DFT results

- BeCd$_{4}$Te$_{5}$ (I$\bar{4}$), neutral tellurium vacancy, Te-rich conditions: r2SCAN+rVV10 formation energy 2.60 eV
- InIrSm (P$\bar{6}$2m), neutral indium vacancy, In-rich conditions: r²SCAN formation energy 2.27 eV
- beta-GeN$_{2}$Sr$_{2}$, neutral nitrogen vacancy, N-rich conditions: r²SCAN formation energy 1.48 eV
- Ba$_{2}$CoO$_{6}$Te (C2/m), neutral oxygen vacancy, O-rich conditions: r2SCAN+U formation energy 3.44 eV